Calculations on ordered In₀.₅Ga₀.₅P [Fdd2] with DFT-PBE yield an E − E(Pmn21 ordering) of -7.022 meV atom⁻¹.
Calculations on Al₃P₂As [Imm2] with DFT-PBE yield an E − E(Pmn21 ordering) of -0.985 meV atom⁻¹.
With PET-MAD-S 1.6 (machine-learned potential), we obtain for Ge2SSe [P21/c] (remark: doubtful: it includes the strain energy of another functional's geometry) an E − E(Pmn21 ordering) of -1.233 meV atom⁻¹.
With GFN1-xTB (tight binding), we obtain for ordered WS₁.₅Se₀.₅ [Pmm2] an E − E(Pmn21 ordering) of 1.306 meV atom⁻¹.
With DFT (LDA), we obtain for Cu3PS4 [Pm] (remark: doubtful: it includes the strain energy of another functional's geometry) an E − E(Pmn21 ordering) of 100.9 meV atom⁻¹.
Calculations on W2SSe3 [P21/m] with r2SCAN+D3(BJ) yield an E − E(Pmn21 ordering) of -0.217 meV atom⁻¹.
With PET-OMat-S+D3(BJ) (machine-learned potential), we obtain for LiGaS₂ [Cm] an E − E(Pmn21 ordering) of 22.04 meV atom⁻¹.
Calculations on Zn₃MoN₄ [Pm] with WC yield an E − E(Pmn21 ordering) of 162.8 meV atom⁻¹.
With AM05, we obtain for MnFeP₂ [Cc] (remark: doubtful: it includes the strain energy of another functional's geometry) an E − E(Pmn21 ordering) of 13.63 meV atom⁻¹.
With PET-MAD-S 1.6 (machine-learned potential), we obtain for ordered Ga₀.₅Al₀.₅As [Cm] (ordered P3m1 structure) an E − E(Pmn21 ordering) of -0.771 meV atom⁻¹.
With rigid-ion Morse (force field), we obtain for MgZn3O4 [Pmc21] (Pmc21 order with 42% unlike pairs) an E − E(Pmn21 ordering) of -0.219 meV atom⁻¹.
Calculations on TiVO₄ [C2/c] with DFT (LDA) (remark: doubtful: it includes the strain energy of another functional's geometry) yield an E − E(Pmn21 ordering) of 1.843 meV atom⁻¹.